Calculated properties

Within r2SCAN, a-HfSiO₄ with a Ba₃Be metal gate (remark: a learned potential made the glass) is found to have a work function of the separated electrode of 2.31 eV. a-Al₂O₃ with a Ba₃Au metal gate was studied in r2SCAN (remark: a learned potential made the glass), where its work function of the separated electrode equals 2.29 eV. Within r2SCAN, a-HfSiO₄ with a BiPt metal gate (remark: a learned potential made the glass) is found to have a work function of the separated electrode of 3.90 eV and an unrelaxed work of separation of 0.145 J m-2.